| Formula | System | Method | Remark | Result |
|---|---|---|---|---|
| a shorted capacitor of polar (Pca21) HfO2 (001) between Au(111) electrodes | 8 cation planes thick, fcc Au strained to fit the film, abrupt single-domain model, polarization counted from cubic fluorite | PBEsol on r²SCAN+rVV10 geometries | the same calculation in r2SCAN+rVV10 missed its lab check; an electrode reconstructed; includes any change in the interface's bonding | change in the electron barrier on polarization switching (pointing away from the electrode minus toward it) -0.12 eV |
| a shorted capacitor of polar (Pca21) HfO2 (001) between Ti-ended TiN(111) electrodes | 8 cation planes thick, rock-salt TiN strained to fit the film, abrupt single-domain model, polarization counted from cubic fluorite, with 1/2 O added for each outermost cation at its top interface, at the bottom electrode | PBEsol with a finer k-mesh on r²SCAN+rVV10 geometries | the same calculation in r2SCAN+rVV10 missed its lab check; includes any change in the interface's bonding | change in the electron barrier on polarization switching (pointing away from the electrode minus toward it) -0.24 eV |
| RuAl(110)/FE-HfO2(001) (Pca2_1)/RuAl(110) junction at zero bias (short circuit) | 8 cation layers, mismatch taken up by straining the CsCl-type RuAl, abrupt interfaces, no domain walls, P = 0 taken at cubic fluorite | r²SCAN+rVV10 | this method missed its lab check; includes any change in the interface's bonding | change in the electron barrier on polarization switching (pointing away from the electrode minus toward it) -0.66 eV; effective screening length -0.047 Å |
| (001)-oriented polar orthorhombic Hf0.5Zr0.5O2 (space group Pca2_1) between short-circuited oxygen-terminated IrO2(100) electrodes | 8 cation planes thick, ordered alloy, rutile IrO2 strained to fit the film, abrupt single-domain model, polarization counted from cubic fluorite, with 1 O added for each outermost cation at its top interface, at the bottom electrode | spin-polarized r²SCAN+rVV10 on geometries relaxed without spin | the same calculation in r2SCAN+rVV10 missed its lab check; carriers spilled into the film in r2SCAN+rVV10, so barriers and fields reflect a pinned band edge, not the interface; includes any change in the interface's bonding | change in the electron barrier on polarization switching (pointing away from the electrode minus toward it) 1.89 eV |
| a shorted capacitor of wurtzite Al0.67Sc0.33N (0001) between Mo(110) electrodes | 8 cation planes thick, ordered alloy with zigzag chains of the rarer cation, bcc Mo strained to fit the film, abrupt single-domain model, with 1/3 N added for each outermost cation at its top interface, at the bottom electrode | LDA on r²SCAN+rVV10 geometries | the same calculation in r2SCAN+rVV10 missed its lab check; an electrode reconstructed; includes any change in the interface's bonding | change in the electron barrier on polarization switching (pointing away from the electrode minus toward it) -0.33 eV |
| a shorted capacitor of tetragonal (P4mm) PbZr0.5Ti0.5O3 (001) between Co-ended CoAl(001) electrodes | 16 cation planes thick, ending in (Zr,Ti)O2 below and PbO above, ordered alloy, CsCl-type CoAl strained to fit the film, abrupt single-domain model, at the bottom electrode | PBEsol on r²SCAN+rVV10 geometries | the same calculation in r2SCAN+rVV10 missed its lab check; sensitive to spin; a band edge is near the Fermi level in r2SCAN+rVV10, so carriers may spill into the film; includes any change in the interface's bonding | change in the electron barrier on polarization switching (pointing away from the electrode minus toward it) 1.10 eV |
| a shorted capacitor of polar (Pca21) Hf0.5Zr0.5O2 (001) between Mo(110) electrodes | 8 cation planes thick, ordered alloy, bcc Mo strained to fit the film, abrupt single-domain model, polarization counted from cubic fluorite, with Zr in place of all the outermost cations at its top interface, at the top electrode | RPBE on r²SCAN+rVV10 geometries | the same calculation in r2SCAN+rVV10 missed its lab check; includes any change in the interface's bonding | change in the electron barrier on polarization switching (pointing away from the electrode minus toward it) -0.37 eV |
| t-PbTiO3(001) (space group P4mm) between Ni-terminated NiAl(001) electrodes in short circuit | 16 cation planes thick, ending in TiO2 below and PbO above, CsCl-type NiAl strained to fit the film, abrupt single-domain model, at the top electrode | PBEsol with a finer k-mesh on r²SCAN+rVV10 geometries | the same calculation in r2SCAN+rVV10 missed its lab check; carriers spilled into the film in r2SCAN+rVV10, so barriers and fields reflect a pinned band edge, not the interface; includes any change in the interface's bonding | change in the electron barrier on polarization switching (pointing away from the electrode minus toward it) 0.43 eV |